DFT results

Crystal, Space group, Method, Remark, Mixing enthalpy with respect to Imm2 In2Sb2Se3Te3 and Imm2 In2Sc2Se3Te3 [meV atom⁻¹]
In2ScSbSe3Te3, Imm2, PET-OMat-S (machine-learned potential), doubtful: the cell and its end members may not have kept one structure, 9.206